With GGA-PBEsol, we obtain for a neutral native indium interstitial in BiInMg (space group F-43m, No. 216) (24-atom cell, from the pure elements) (remark: doubtful) a formation energy of 0.79 eV.
Calculations on a neutral missing boron atom in NiB (space group Cmcm, No. 63) (24-atom cell) with r²SCAN yield a D(E) averaged from about 0.4 eV below to about 0.4 eV above EF of 0.329 states/eV per atom.
With GGA-PBEsol, we obtain for the (100) surface of Mg4LaIr2 (space group P42/mnm) (12.6 Å film) a calculated band gap of 0.00 eV.
Calculations on In substituting for Si in Sr3Fe3Si2NbO14 (space group P321) (1 in 6) with OFR2 (remark: not the ground state) yield a calculated width of the largest electronic gap close to EF of 0.621 eV and a calculated E_gap (HOMO-LUMO) of 0.000 eV.
With GGA-PBEsol, we obtain for substitutional yttrium on the strontium site in BiCuSr (space group P4/nmm, No. 129) (1 in 8) a D(E) averaged from about 0.4 eV below to about 0.4 eV above EF of 0.233 states/eV per atom.
Calculations on LuYSi2 (space group Pm, No. 6) with HISS yield a D(E) averaged from about 0.4 eV below to about 0.4 eV above EF of 0.381 states/eV per atom and a mixing energy relative to YSi and LuSi in the Cmcm structure of 6.280 meV/atom.
Calculations on a (010) slab of Ni3Fe2Mn (space group Amm2, No. 38) (3.4 Å film) with GGA-PBEsol yield a surface energy per unit area of 2.51 J/m^2.
Calculations on HfMoN (space group P4/nmm) with GGA-PBEsol yield a cell volume per atom of 12.9 Å3/atom.
With ωB97X, we obtain for S substituting for Se in KAgCdSe2 (space group P-1) (1 in 12) a calculated width of the largest electronic gap close to EF of 6.962 eV and a calculated E_gap (HOMO-LUMO) of 6.962 eV.
Calculations on a (11-20) slab of HgCaI2 (space group R-3m, No. 166) (15.4 Å film) with WC yield a calculated band gap of 2.37 eV.
Calculations on Mg6CaSr (space group P4/mmm, No. 123) with LAK yield a calculated band gap of 0.00 eV.
With MS0, we obtain for VCu2S4 (space group P-42m, No. 111) (remark: doubtful: it includes the strain energy of another functional's geometry) a formation energy of -0.48 eV per atom.